First-principles data

## amorphous In-Ga-Zn oxide (In:Ga:Zn = 1:3:2), O atom (bonded to 2 Ga and 1 Zn; 2.81 Å from the defect) at an O vacancy holding one H (charge -1; as H on metal; the missing O was bonded to 2 Ga and 1 Zn; nearest metals Zn at 1.2 Å, Ga at 1.8 Å, Ga at 2.2 Å, Zn at 3.1 Å and Zn at 3.6 Å)
r2SCAN results
remark: not checked against measurements; a learned potential made the glass; metals trap two of the electrons, and in HSE06 such forms are almost never as stable as charge +1; includes a lasting rearrangement of the glass; without the cell's charged background, about 0.2 eV higher per unit of positive charge; with the core hole its sign may differ
ΔEB(O 1s, initial state) with respect to the pristine-film O average: -0.35 eV
initial-state chemical shift of the O 1s XPS binding energy from the same atom's defect-free value: 0.20 eV

## reaction cyclo[CH(SiCl3)CHCHCHCH]* → (Cp)* + SiCl3* on Ni/Si-terminated NiSi(010) (axes b < a < c)
harmonic transition-state theory on optB88-vdW//rev-vdW-DF2 results
remark: the same calculation in rev-vdW-DF2 missed its lab check on barriers
200 °C forward rate constant, log10(k/s⁻¹): -4.7
300 °C forward rate constant, log10(k/s⁻¹): -1.4
400 °C forward rate constant, log10(k/s⁻¹): 0.9
base-10 logarithm of the per-site reverse rate constant in s⁻¹ at 300 °C and unit coverages: -4.9
log10 of the reaction probability per incident gas molecule at 300 °C: -1.3

## SiO2 (amorphous, surface OH: 4.1 nm⁻²), band of the O-H stretch of hydrogen-bonded OH bonded to Si (the 2nd highest in wavenumber of 3 such; one mode per cell) at the reacting site after the step O-H* + SiMe3(NMe2) → O-SiMe2(NMe2)* + CH4, 1.5 nm² cell
rev-vdW-DF2 results
remark: such values missed their lab check in r2SCAN+rVV10; one small patch, and a learned potential made the glass; the product may have lower forms
harmonic frequency ω: 3182 1/cm

## gaseous ZnH(NEt2)⁺, doublet, cation of: (diethylamido)hydridozinc
ωB97X-D3(BJ) results
zero-point vibrational energy (ZPVE): 3.917 eV

## amorphous Si3N4 with surface densities of 4.3 NH2 and 4.3 NH per nm², reaction [C2F3O2]* + HfCp(NMe2)3 → NMe2* + [C2F3O2]Hf(C5H5)(NMe2)2 (HfCp(NMe2)3 = (cyclopentadienyl)tris(dimethylamido)hafnium) at a full inhibitor layer of CF3COOH (bound by CF3COOH + NH2* → C2O2F3* + NH3; 3.4 per nm²), 1.16 nm² cell
r2SCAN+rVV10 results
remark: not checked against measurements; a higher saddle may lie on the way; its edge-sharing tetrahedra may be unusually reactive; one patch of a glass that a learned potential made; the slab has a lower form
transition-state energy relative to the separated reactants: 2.11 eV
activation energy from the adsorbed state: 2.96 eV

## Si2H6(ads) on Si-terminated t-MoSi2(112) (Mo precoverage = 19.4 nm⁻²), 1.24 nm² cell
r2SCAN+rVV10//rev-vdW-DF2 results
remark: the same calculation in rev-vdW-DF2 missed its lab check on clean surfaces; the surface itself rearranges; the layer rearranges into a lower form than its reference; an adsorbed state may be short-lived; it may split as it lands
E_ads (negative if bound): -3.57 eV

## the gas-phase ion-pair formation e⁻ + SnCl2(py) → SnCl(py)⁺ + Cl⁻ + e⁻, py: pyridine
PBE0-D3(BJ)//ωB97X-D3(BJ) results
remark: not checked against measurements
thermochemical onset at 0 K: 6.28 eV

## amorphous Al2SiO5, one H2O molecule, at one cell's bottleneck, in a ring of 6 Al, 3 Si and 9 O atoms, centred 1.45 Å from the nearest atom of the undisturbed glass, closest contact H to O 1.65 Å
rev-vdW-DF2 on r2SCAN+rVV10 geometries results
remark: not checked against measurements; a learned potential made the glass; bonds of the glass change; for the intact gas, which may also react with the glass; one of the path's saddles is unconfirmed, so the barrier may be too low; a lower path may be missing
Ea for permeation (highest transition state on the easiest route through the glass vs. the free gas): 0.97 eV
diffusion activation energy ED (maximum along the most favourable pathway through the glass, measured from the most stable site): 2.07 eV

## trigonal Al3Ni2 in P-3m1, no. 164, interstitial oxygen diffusion, in the fastest direction, within the (001) plane, under 1 bar each of H2O and H2, as if the solution stayed dilute and no compound formed
r2SCAN + harmonic transition-state theory results
remark: not checked against measurements; a lower path may have been missed; reaching this path from the most stable site may cost more; beyond the dilute limit, so only a formal value
log10 P (permeability in atoms/m/s, T = 100 °C): 11.7
log10 P (permeability in atoms/m/s, T = 400 °C): 15.3
log10 P (permeability in atoms/m/s, T = 800 °C): 17.2

## m-hafnia, chromium atom occupying a hafnium lattice site (Cr(Hf)), charge -2, spin 2, about C1 symmetry, nucleus: O with 3 Hf at 2.06 to 2.15 Å, 2.71 Å from the atom with the most spin
PBEsol on HSE06 geometries results
remark: the sign means little, as η is near 1
¹⁷O NQCC: -0.74 MHz

## hexagonal SnCaLi in P-6m2, no. 187, r2SCAN structure
r2SCAN results
mean Fermi velocity vF: 4.61 ×10⁵ m/s

## amorphous Al2O3 with 7.2 OH per nm², reaction Mo(C6H6)2 → Mo(C6H6)* + C6H6 at a full inhibitor layer of (dimethylamino)trimethylsilane (bound by SiMe3(NMe2) + H* → SiC3H9* + C2H7N; 2.7 per nm²), less one molecule per cell,, 1.11 nm² cell
rev-vdW-DF2//r2SCAN+rVV10 results
remark: not checked against measurements; a structure isn't fully relaxed; from a constrained structure, not a true saddle; one patch of a glass that a learned potential made; the slab has a lower form; the true top may be higher
transition-state energy relative to the separated reactants: 0.66 eV
transition-state destabilization by the inhibitor (positive if raised), inhibited minus uninhibited surface at their respective best sites: -0.41 eV

## gaseous BBr3(CO), name: tribromo(carbonyl)boron
ωB97X-D3(BJ) results
center–ligand internuclear distance R(B–Br): 1.975 Å
boron–carbon distance: 1.618 Å
angle between two B–Br bonds: 115 deg
∠Br–B–C: 103 deg

## OH⁻-induced cleavage in water of the Si–Ge bond in a Si(OSiH3)2(GeH3)-GeH3 cluster representing SiGe below its native oxide layer, 3 further explicit waters, etchant at 1 mol/L, associative path
ωB97M-V/C-PCM//B3LYP-D4 results
remark: this method missed its lab check; ωB97M-V's barriers for Ge and SiGe are far above those from measured etch rates
Gibbs free energy barrier at 25 °C (largest rise from the reactants or any preceding minimum): 48.5 kJ/mol
log₁₀(k_TST/s⁻¹) per bond (25 °C, [etchant] = 1 M): 4.3

## gaseous [VEt4]2
PBE0-D3(BJ) results
remark: a ground state's spin is unsure; a species has a lower, rearranged form
singlet–triplet gap, E(triplet) − E(singlet): 0.0 kJ/mol

## orthorhombic Zr2Ca3O7 in Cmc21, no. 36
DD-PBE0 on r2SCAN+rVV10 geometries results
calculated Eg: 6.25 eV